Simulation summary

## gas-phase ion-pair dissociation e⁻ + (SiF3)2O → SiF3OSiF2⁺ (rearranged) + F⁻ + e⁻, parent molecule: hexafluorodisiloxane
B2GP-PLYP-D3(BJ)//ωB97X-D3(BJ) results
remark: not checked against measurements
thermodynamic threshold energy at 0 K: 11.99 eV

## formation of the GeClI⁺/Cl⁻ ion pair in electron collisions with free GeCl2I molecules
PBE0-D3(BJ)//ωB97X-D3(BJ) results
remark: not checked against measurements
thermodynamic threshold energy at 0 K: 8.00 eV

## the gas-phase dissociative electron attachment e⁻ + SiMe2I2 → SiMe2I + I⁻
B2GP-PLYP-D3(BJ)//ωB97X-D3(BJ) results
remark: not checked against measurements
thermodynamic threshold energy at 0 K: 0.37 eV

## gas-phase EI fragmentation pathway CuCl(C2H4) + e⁻ → Cu(C2H4) + Cl⁺ + 2e⁻
r2SCAN-D4//ωB97X-D3(BJ) results
remark: not checked against measurements
thermodynamic threshold energy at 0 K: 18.38 eV

## the gas-phase dissociative electron attachment e⁻ + InCpMe2 → InCpMe⁻ (rearranged) + CH3
PBE0-D3(BJ)//ωB97X-D3(BJ) results
remark: not checked against measurements
thermodynamic threshold energy at 0 K: 0.71 eV

## gas-phase EI fragmentation pathway WO(OH) + e⁻ → W(OH) + O⁺ + 2e⁻
r2SCAN-D4//ωB97X-D3(BJ) results
remark: not checked against measurements; a ground state's spin is unsure
thermodynamic threshold energy at 0 K: 21.84 eV

## formation of the CCl2CCl⁺/H⁻ ion pair in electron collisions with free C2HCl3 molecules, parent molecule: trichloroethylene
PBE0-D3(BJ)//ωB97X-D3(BJ) results
remark: not checked against measurements
thermodynamic threshold energy at 0 K: 12.74 eV

## the gas-phase ion-pair formation e⁻ + Se(vinyl)Cl → Se(vinyl)⁺ (rearranged) + Cl⁻ + e⁻
B2GP-PLYP-D3(BJ)//ωB97X-D3(BJ) results
remark: not checked against measurements; a ground state's spin is unsure
thermodynamic threshold energy at 0 K: 7.42 eV